Computed values

At the SevenNet-l3i5+D3(BJ) (machine-learned potential) level, HfP2O6F2 (P-3m1) shows a bulk elastic modulus of 37 GPa.
According to HSE06 hybrid DFT, Al at the Ge position in Ba3GeO5 (P-43m, #215) (1 in every 4 substituted) (remark: doubtful: the run may have ended in a false, metastable or unconverged electronic or spin state) has a theoretical widest DOS gap near the Fermi level EF of 3.993 eV.
At the MACE-MPA-0 (machine-learned potential) level, ZrCuGa (Pnma, #62) shows a volume of 16.7 A^3/atom.
At the GGA-PBEsol level, Nb substituting for Hf in half-Heusler HfIrSb (F-43m) (1 in 16) (remark: doubtful: the moment doesn't fit the electron count, so bands are partly filled on this k-mesh) shows a theoretical widest DOS gap near the Fermi level EF of 1.093 eV and a theoretical gap between the highest occupied and lowest unoccupied levels of 0.000 eV.
At the PET-MAD-S 1.6 (machine-learned potential) level, ordered CsK0.5Rb0.5As3 (Fmm2, #42) shows a ΔEf of -0.56 eV/atom.
At the r2SCAN meta-GGA level, Ta3Fe8Sn (R3m, #160) shows a theoretical bandgap energy of 0.00 eV.
According to PBEsol+DMFT, ZrVSe4 (P2/m) has a maximum PM-phase persistent d-shell moment of 1.185 μB, a largest instantaneous d-shell magnetic moment of 2.062 μB and a quasiparticle mass renormalisation of 2.000.
According to HSE06 hybrid DFT, Ba3Os2RuRh3P6 (F222, #22) has a volume of 19.8 A^3/atom.
At the r²SCAN+rVV10 level, the (100) surface plane of CsPb2Cl5 (Immm, #71) (d_slab = 10.8 Å) shows an electron affinity χ of 2.83 eV.
At the GGA-PBEsol level, ordered Ca2Zn0.5Cd0.5N2 (Cmmm, #65) shows an electron effective mass of 1.03 m_e.
At the HSE06 hybrid DFT level, the (10-10) surface of Al3As2Sb (P63mc) (7.1 Å film) shows a surface energy per unit area of 0.60 J/m^2.
According to HSEsol, the (100) surface of TiSi (Cmmm) (5.4 Å film) has a vacuum work function of 3.99 eV.
According to r2SCAN meta-GGA, Na at the Zr position in ordered Hf0.5Zr0.5As0.5P0.5 (P63mc, #186) (1 in every 8 substituted) has a lattice parameter a of 3.746 Å, a lattice constant c of 12.69 Å, a mean dopant–neighbour distance over the 6 closest atoms of 2.737 Å and an atomic volume change ΔΩ/Ω0 of 0.987 %.
At the r2SCAN meta-GGA level, Co substituting for Hg in β-HgS (F-43m) (1 in 16) shows a lattice parameter a of 5.883 Å, a mean dopant–neighbour distance over the 4 closest atoms of 2.301 Å and an atomic volume change ΔΩ/Ω0 of -2.309 %.
According to r2SCAN meta-GGA, the (110) surface plane of K2IrCl2Br4 (C2/m, #12) (d_slab = 11.5 Å) has an average nearest-neighbor distance of 2.601 Å, a vertical distance between the film's topmost and bottommost nuclei of 8.979 Å and a shortest interatomic distance d_min of 2.318 Å.
At the GGA-PBEsol level, a neutral La self-interstitial in La3Pt4Zn4 (C2/m, #12) (33-atom supercell) shows a DOS near EF (about ±0.4 eV) of 0.553 states/eV per atom.
According to BEEF-vdW, a (110) film of Ti2VSn (about 12 Å thick (on the ordered crystal's own axes), with Pb for the outermost Sn) (remark: doubtful: the cells may be in different spin or electronic states, so their differences needn't come from the stated change) has a vacuum work function of 4.47 eV.
At the r2SCAN meta-GGA level, Y3ScSb3Te (Amm2, #38) shows a volume of 28.8 A^3/atom.
According to r2SCAN meta-GGA, CrFePd6 (P4/mmm) has a volume of 14.6 A^3/atom.
At the HSE06 hybrid DFT level, MgAg2GeTe4 (I-42m, #121) shows a lattice parameter a of 6.341 Å, a lattice constant c of 12.78 Å, a density of 5.319 g/cm^3, an average nearest-neighbor distance of 2.683 Å and a shortest interatomic distance d_min of 2.611 Å.
According to r²SCAN+SOC, Sc at the Y position in YIrBi (P31m, #157) (1 in every 9 substituted) has a DOS near EF (about ±0.4 eV) of 0.435 states/eV per atom.
At the PET-MAD-S 1.6 (machine-learned potential) level, Mo3Re2S10 (Cm) (remark: doubtful: it includes the strain energy of another functional's geometry) shows a ΔEf of -0.76 eV/atom.
At the r2SCAN meta-GGA level, a neutral Mg vacancy (site 2 of 3) in Mg5Zn3O8 (P2/m) (32-atom cell) shows a mean outward relaxation of the nearest neighbours around the defect of 0.110 Å and a displacement d_max of the most displaced host atom of 0.151 Å.
According to HSE06 hybrid DFT, a neutral interstitial He atom in Cs2MgPb (Cmcm, #63) (32-atom supercell) has a theoretical widest DOS gap near the Fermi level EF of 0.380 eV and a theoretical gap between the highest occupied and lowest unoccupied levels of 0.380 eV.